Calculated properties

An atomically thin sheet of 3R-molybdenum disulfide (R3m) (5 monolayers) was studied in PET-OMat-S+D3(BJ) (machine-learned potential), where its cleaving energy equals 0.48 J/m2.
An atomically thin sheet of nickel selenide (P4/nmm) (layer count 1) was studied in DFT (LDA) (remark: doubtful), where its cleaving energy equals 0.71 J/m2.